* monoclinic HfO2 in P21/c, In on Hf's site next to Lu on Hf's site, charge -1, spin 1/2, about C1 symmetry, nucleus: Lu with 7 O at 2.15 to 2.30 Å, part of the defect, 2.23 Å from the atom with the most spin: DFT-HSE06 (remark: this charge is never the stable one; the isotropic part lacks core polarization) A_iso(¹⁷⁵Lu) -33.7 MHz, anisotropic ¹⁷⁵Lu hyperfine constant b (A∥ = a + 2b) 1.33 MHz